First-principles data

crystal; symmetry; case; method; remark; result
VC; Fm-3m; in tension along [100], other stresses relaxed; DFT (r2SCAN); past the first instability in r2SCAN; "transverse strain (perpendicular to the load and to [010], at 5% tensile strain) -0.8 %; transverse strain (perpendicular to the load and to [010], at 7.5% tensile strain) -1.2 %; transverse strain (perpendicular to the load and to [010], at 10% tensile strain) -1.5 %; transverse strain (perpendicular to the load and to [010], at 12.5% tensile strain) -1.8 %; transverse strain (perpendicular to the load and to [010], at 15% tensile strain) -2.1 %; transverse strain (perpendicular to the load and to [010], at 17.5% tensile strain) -2.4 %"
ruthenium (Ru); P63/mmc; ordered alloy with Pd substituting for 1 of 16 Ru atoms, cell formula Ru15Pd, SG P-6m2, charge 0, tensile axis [0001], other σij = 0; DFT (r2SCAN); run without spin, though a magnetic state lies lower at the highest stress; "transverse strain (perpendicular to the load and to [2-1-10], at 1% tensile strain) -0.2 %; transverse strain (perpendicular to the load and to [2-1-10], at 2.5% tensile strain) -0.5 %; transverse strain (perpendicular to the load and to [2-1-10], at 5% tensile strain) -1.0 %; transverse strain (perpendicular to the load and to [2-1-10], at 7.5% tensile strain) -1.4 %; transverse strain (perpendicular to the load and to [2-1-10], at 8.8% tensile strain) -1.6 %; transverse strain (perpendicular to the load and to [2-1-10], at 10% tensile strain) -1.9 %"
titanium nitride (TiN); Fm-3m; ordered alloy with Hf substituting for 1 of 8 Ti atoms, neutral Ti7HfN8 cell of symmetry Fm-3m, in tension along [100], other stresses relaxed; DFT (r2SCAN); -; "transverse strain (along [010], at 13.8% tensile strain) -2.0 %; transverse strain (along [010], at 15% tensile strain) -2.1 %; transverse strain (along [010], at 17.5% tensile strain) -2.4 %"
zirconia (ZrO2); P42/nmc; tetragonal phase, tensile loading in the [110] direction, all other stress components relaxed; DFT (r2SCAN); past the first instability in r2SCAN; "transverse strain (perpendicular to the load and to [001], at 5% tensile strain) -1.2 %; transverse strain (perpendicular to the load and to [001], at 7.5% tensile strain) -1.8 %; transverse strain (perpendicular to the load and to [001], at 10% tensile strain) -2.4 %; transverse strain (perpendicular to the load and to [001], at 12.5% tensile strain) -3.1 %; transverse strain (perpendicular to the load and to [001], at 15% tensile strain) -3.8 %; transverse strain (perpendicular to the load and to [001], at 17.5% tensile strain) -4.4 %"
copper (Cu); Fm-3m; ordered alloy with Ge substituting for 1 of 16 Cu atoms, neutral Cu15Ge cell of space group Im-3m, uniaxial tension along [110], other stress components relaxed; DFT (r2SCAN); -; "transverse strain (along [001], at 1% tensile strain) -0.8 %; transverse strain (along [001], at 2.5% tensile strain) -2.2 %; transverse strain (along [001], at 5% tensile strain) -4.5 %; transverse strain (along [001], at 6.2% tensile strain) -5.8 %; transverse strain (along [001], at 7.5% tensile strain) -7.2 %; transverse strain (along [001], at 8.1% tensile strain) -7.9 %"
KTaO3; Pm-3m; cubic perovskite structure, in tension along [111], other stresses relaxed; DFT (r2SCAN); "run without spin, though a magnetic state lies lower at the highest stress; past the first instability in r2SCAN"; "transverse strain (perpendicular to the load and to [1-10], at 30% tensile strain) -5.7 %; transverse strain (perpendicular to the load and to [1-10], at 32.5% tensile strain) -5.9 %; transverse strain (perpendicular to the load and to [1-10], at 35% tensile strain) -6.0 %; transverse strain (perpendicular to the load and to [1-10], at 37.5% tensile strain) -6.2 %; transverse strain (perpendicular to the load and to [1-10], at 40% tensile strain) -6.3 %; transverse strain (perpendicular to the load and to [1-10], at 42.5% tensile strain) -6.3 %"
scandium trialuminide (Al3Sc); Pm-3m; L12 structure, P = 8 GPa held constant, [100] uniaxial tension, other stresses relaxed, stress and strain zeroed at the hydrostatic state; DFT (r2SCAN); past the first instability in r2SCAN; transverse strain (perpendicular to the load and to [010], at 47.5% tensile strain) -5.5 %
HfC; Fm-3m; in tension along [100], other stresses relaxed; DFT (r2SCAN); -; "transverse strain (perpendicular to the load and to [010], at 1% tensile strain) -0.2 %; transverse strain (perpendicular to the load and to [010], at 2.5% tensile strain) -0.4 %; transverse strain (perpendicular to the load and to [010], at 5% tensile strain) -0.8 %; transverse strain (perpendicular to the load and to [010], at 7.5% tensile strain) -1.1 %"
niobium nitride (NbN); Fm-3m; constant hydrostatic P = 8 GPa, tension ∥ [111], other σij relaxed, σ and ε referenced to the state under P alone; DFT (r2SCAN); in r2SCAN the structure is unstable, or nearly so, even before it's strained; "transverse strain (along [1-10], at 25% tensile strain) -7.5 %; transverse strain (along [1-10], at 27.5% tensile strain) -7.8 %; transverse strain (along [1-10], at 30% tensile strain) -8.2 %; transverse strain (along [1-10], at 32.5% tensile strain) -8.5 %; transverse strain (along [1-10], at 35% tensile strain) -8.7 %; transverse strain (along [1-10], at 37.5% tensile strain) -8.8 %"
titanium aluminide (TiAl); P4/mmm; L10 phase, relaxed tension in the [100] direction; DFT (r2SCAN); "run without spin, though a magnetic state lies lower at the highest stress; past the first instability in r2SCAN"; "transverse strain (along [010], at 15% tensile strain) 0.0 %; transverse strain (along [010], at 17.5% tensile strain) 2.1 %"
NbC; Fm-3m; in tension along [110], other stresses relaxed; DFT (r2SCAN); past the first instability in r2SCAN; "transverse strain (along [001], at 40% tensile strain) -5.7 %; transverse strain (along [001], at 42.5% tensile strain) -5.9 %; transverse strain (along [001], at 45% tensile strain) -6.0 %"
AlNTi2; P63/mmc; Mn+1AXn (MAX) phase, pulled along [10-10], remaining stress components fully relaxed; DFT (r2SCAN); -; "transverse strain (perpendicular to the load and to [-12-10], at 15% tensile strain) -3.9 %; transverse strain (perpendicular to the load and to [-12-10], at 17.5% tensile strain) -4.4 %; transverse strain (perpendicular to the load and to [-12-10], at 20% tensile strain) -5.0 %; transverse strain (perpendicular to the load and to [-12-10], at 22.5% tensile strain) -5.5 %; transverse strain (perpendicular to the load and to [-12-10], at 25% tensile strain) -6.0 %; transverse strain (perpendicular to the load and to [-12-10], at 27.5% tensile strain) -6.6 %"
iridium oxide (IrO2); P42/mnm; rutile-type, pulled along [001] with all other stress components at zero; DFT (r2SCAN); "run without spin, though a magnetic state lies lower at the highest stress; past the first instability in r2SCAN"; "transverse strain (perpendicular to the load and to [100], at 15% tensile strain) -3.1 %; transverse strain (perpendicular to the load and to [100], at 17.5% tensile strain) -3.5 %; transverse strain (perpendicular to the load and to [100], at 20% tensile strain) -3.9 %"
niobium phosphide (NbP); I41md; NbAs structure, under uniaxial tensile stress along [001]; DFT (r2SCAN); -; "transverse strain (along [100], at 30% tensile strain) -5.8 %; transverse strain (along [100], at 32.5% tensile strain) -6.1 %; transverse strain (along [100], at 35% tensile strain) -6.4 %; transverse strain (along [100], at 37.5% tensile strain) -6.8 %"
vanadium trialuminide (VAl3); I4/mmm; tI8 D0₂₂, stretched along [100] under uniaxial stress; DFT (r2SCAN); "run without spin, though a magnetic state lies lower at the highest stress; past the first instability in r2SCAN"; "transverse strain (perpendicular to the load and to [010], at 13.8% tensile strain) 0.6 %; transverse strain (perpendicular to the load and to [010], at 15% tensile strain) 1.0 %; transverse strain (perpendicular to the load and to [010], at 15.6% tensile strain) 1.3 %; transverse strain (perpendicular to the load and to [010], at 16.2% tensile strain) 2.2 %; transverse strain (perpendicular to the load and to [010], at 17.5% tensile strain) 7.2 %"
platinum dialuminide (PtAl2); Fm-3m; C1 (fluorite) structure, hydrostatic pressure held at 4 GPa, pulled along [100] with the remaining stresses relaxed to that hydrostatic state, stress and strain zeroed after pressurization; DFT (r2SCAN); past the first instability in r2SCAN; "transverse strain (perpendicular to the load and to [010], at 55% tensile strain) -13.2 %; transverse strain (perpendicular to the load and to [010], at 57.5% tensile strain) -13.5 %; transverse strain (perpendicular to the load and to [010], at 60% tensile strain) -13.8 %; transverse strain (perpendicular to the load and to [010], at 62.5% tensile strain) -14.1 %"